[DFT-PBEsol] Y8ZnP3Te4 in R-3m, neutral Y vacancy (next to 3 P and 3 Te), 32-atom cell, from the pure elements: defect formation enthalpy ΔH_f = 3.63 eV
[DD-r2SCANH] LaZn3N3 (lanthanum zinc nitride) in P63/mmc, no. 194, Al(Zn) center (4-fold site), 1 out of 18 (remark: doubtful): total spin moment m_s of the cell = 0.999 μ_B
[rev-vdW-DF2] ordered Hf0.75Zr0.25STe in Pm, no. 6: density of states N(E) averaged over approximately E_F ± 0.4 eV = 0.210 states/eV per atom
[BEEF-vdW] alpha-Sr2VO4 in I4/mmm: density of states N(E) averaged over approximately E_F ± 0.4 eV = 0.292 states/eV per atom, spin polarisation in the vicinity of the Fermi level = 78.76 %, largest local spin magnetic moment μ_spin = 0.805 μ_B